Calculated properties

hybrid DFT (HSE06) gives orthorhombic AlWSe₂S₂ [Cmmm] (remark: doubtful: the cell and its end members may not have kept one structure) an energy of mixing from WAlS4 and WAlSe4 in the Cmmm structure of -24.20 meV/atom.